DFT results

## tetragonal ordered Ti<sub>0.8</sub>Zr<sub>0.2</sub>Fe [P4/mmm, no. 123]
MACE-MPA-0 (machine-learned potential) results
lowest zone-center optical phonon frequency (negative if imaginary): 63.69 1/cm

## cubic Mo<sub>3</sub>Rh [Pm-3n, no. 223], under biaxial strain of -0.75% in the (110) plane
MACE-MPA-0 (machine-learned potential) results
cell volume per atom: 15.3 Å3/atom